Simulation summary

According to DD-r2SCAN + one-dimensional multiphonon theory with HSE06 coupling, a pair made of magnesium on the hafnium site and a hydrogen interstitial defect in m-HfO₂ (overall spin moment 1 μB when the defect charge is -2, 0 μB when it is -3, metastable arrangement when it is -2) (remark: one charge is never the lowest (negative U); the pair isn't bound at some charges; one vibration describes it poorly; the carrier changes its orbital on the way; the host also self-traps holes; other routes probably dominate; such values missed their lab check badly, and real capture can be far faster) has a direct NMP hole capture cross section, 300 K, charge state -3 of 7e-23 cm².
According to DD-r2SCAN + one-dimensional multiphonon theory with HSE06 coupling, a pair made of a silicon monovacancy and a hydrogen interstitial defect in 4H-CSi (h configuration on the Si sublattice, M(q = -1) = 2 μ_B, M(q = -2) = 1 μ_B, with the q = -2 state metastable) (remark: the spin is unsure; from an extrapolated curve; such values missed their lab check badly, and real capture can be far faster) has a direct non-radiative multiphonon capture cross-section for electrons at 300 K, defect initially in charge state -1 of 5.8e-20 cm².
According to r2SCAN + one-dimensional multiphonon theory with HSE06 coupling, a pair made of sulfur on the nitrogen site and a hydrogen interstitial defect in wurtzite GaN (overall spin moment 1 μB when the defect charge is +1, 0 μB when it is 0, metastable arrangement when it is +1) (remark: one charge is never the lowest (negative U); the pair isn't bound at some charges; from an extrapolated curve; such values missed their lab check badly, and real capture can be far faster) has a direct NMP hole capture cross section, 300 K, charge state 0 of 8.6e-16 cm².